We ran r2SCAN+rVV10 on C24H18N10O10 (space group #2) and found that its mean Bader charge on carbon atoms is 0.30 e, its mean Bader charge on hydrogen atoms is 0.21 e, its mean Bader charge on oxygen atoms is -0.63 e and its mean Bader charge on nitrogen atoms is -0.47 e.
When YSc5Ni2 (space group #63) is calculated with r²SCAN, the mean Bader charge on yttrium atoms is 1.31 e, the mean Bader charge on scandium atoms is 0.77 e and the mean Bader charge on nickel atoms is -2.58 e.